- alpha-alumina in R-3c, Ge dopant on an Al site paired with a Ca dopant on an Al site (Ge_Al–Ca_Al), most favourable atomic arrangement for each defect charge: DFT-HSE06 (remark: the supercell may bias an open shell's anisotropy; not checked against measurements) slope of the formation energy with tensile biaxial strain in the (001) plane (charge +2, Fermi level at the valence band top) -215 meV/%, slope of the formation energy with tensile strain under uniaxial stress along [100] (charge +2, Fermi level at the valence band top, minimum over orientations) -96 meV/%, slope of the formation energy with tensile strain under uniaxial stress along [100] (charge +2, Fermi level at the valence band top, maximum over orientations) -42 meV/%